Simulation summary

crystal & case & theory & remark & migration activation energy E_m of interstitial(cy) Ag parallel to [-101] [eV] & migration activation energy E_m of interstitial(cy) Ag parallel to [1-21] [eV] \\
\hline
diffusion of Ag along the Cu(111)–α-Al2O3(0001) coincidence boundary, Al2O3 being Al-terminated & matched at 13:4 surface cells, rotated by 13.9°, Al2O3 strained by -4.2% and -4.2% & r²SCAN & this method missed its lab check; an idealized interface; metastable, as the host can rebuild around the defect; the cell's two interfaces act on each other across the thin layer & 1.21 & 1.21 \\